First-principles data

formula  symmetry  case  measured  functional  remark  magnetic moment [μB/atom]
NiPt2  I4/mmm  -  -  HSEsol  -  0.58
Co2FeAl  Fm-3m  -1% biaxial strain in the (001) plane  unstrained Co2FeAl (L2_1, Fm-3m): saturation moment per atom 1.23 μB  rMS-RPBEl  -  1.25
CoNi2Ga  P4/mmm  -3% uniaxial strain along [001], other dimensions held  -  r²SCAN+rVV10  -  0.54
PbVO2H  P4/mmm, #123  -  -  HSE06  not the ground state  0.40
VNiC  P-62m, #189  -  -  LDA+SOC  -  0.00
FeIr7  Fm-3m, #225  -  -  r²SCAN+rVV10  not the ground state  0.53
Co2P2O7  C2/m  -  -  HISS  -  0.55
MnCoNi2Te8  C2/m, #12  -  -  HSE06  not the ground state  0.28
Mn2GeSe4  Cmmm  -  -  LDA  not the ground state  0.00
MgMn2P2  P-3m1, #164  -  -  PBEsol  -  0.42
CuCoP  P4/nmm, #129  -  -  HSE06  -  0.22
TaCoNiCu  Pmmm  on the lattice of TaRuNiCu  -  HSE06  -  0.15
L21 MnCu2Al  -  -  saturation moment per atom 0.9 μB  TM  -  0.88
BaLaRuO4  I4mm, #107  -  -  HSE06  -  0.14
Ba2MnTeO6  Fm-3m, #225  under biaxial strain of -0.75% in the (001) plane  -  r²SCAN+rVV10  not the ground state  0.50
antiperovskite Gd3AlC  -  -  -  PBEsol+U  -  4.27